gas-phase EI fragmentation pathway SnH2(NH2)2 + e⁻ → [SnH2(NH2)]⁺ + NH2 + 2e⁻; ωB97M-V//ωB97X-D3(BJ) (remark: not checked against measurements); thermochemical threshold at 0 K: 10.03 eV